Simulation summary

When Th₃Pt₅ in P6̄2m is calculated with r2SCAN, the current spin polarization (I_maj − I_min)/(I_maj + I_min) is 0.0 %, the lowest plasma frequency ωp along any direction is 2.65 eV, the largest principal plasma frequency is 4.60 eV, the resistivity × mean free path (ρλ) is 20.8 10⁻¹⁶ Ω m², the ρλ figure of merit along the optimum axis is 11.9 10⁻¹⁶ Ω m² and the ρλ along the worst axis is 33.1 10⁻¹⁶ Ω m².